| crystal | space group | system | theory | remark | result |
|---|---|---|---|---|---|
| wurtzite aluminium nitride | P6$_{3}$mc | point defect $\mathrm{Pt_{Al}}$, charge -2, spin 1/2, about C1 symmetry, nucleus: N with 3 Al at 1.80 to 1.85 Å and 1 Pt at 2.18 Å, 2.18 Å from the atom with the most spin | HSE06 | - | a$_{iso}$(¹⁴N) 10.7 MHz; axial part b of the ¹⁴N hyperfine interaction (A∥ = a$_{iso}$ + 2b) 4.91 MHz; C$_{Q}$(¹⁴N) 1.73 MHz; EFG asymmetry parameter η 0.20; Voronoi spin population of the atom 0.097 electrons; s-orbital spin population in the atom's PAW sphere 0.005 electrons |
| wurtzite gallium mononitride | P6$_{3}$mc | $\mathrm{Zn_{Ga}}$-$\mathrm{Zn_{Ga}}$ associate, charge 0, spin 1, about Cs symmetry, nucleus: N with 2 Ga at 1.93 Å and 2 Zn at 2.06 Å, with the most spin | r2SCAN on HSE06 geometries | probably depends on the cell's size; in a test radical the isotropic part was over 25% off the all-electron value | a$_{iso}$(¹⁴N) 15.1 MHz; axial part b of the ¹⁴N hyperfine interaction (A∥ = a$_{iso}$ + 2b) 8.07 MHz |
| boron nitride | F$\bar{4}$3m | $\mathrm{C_{N}}$-$\mathrm{V_{B}}$ associate, charge -1, spin 1/2, about Cs symmetry, nucleus: N with 3 B at 1.48 to 1.50 Å, 2.76 Å from the atom with the most spin | HSE06 | - | a$_{iso}$(¹⁴N) -12.7 MHz; axial part b of the ¹⁴N hyperfine interaction (A∥ = a$_{iso}$ + 2b) -2.86 MHz; C$_{Q}$(¹⁴N) -2.48 MHz; EFG asymmetry parameter η 0.09; Voronoi spin population of the atom -0.046 electrons; s-orbital spin population in the atom's PAW sphere -0.005 electrons |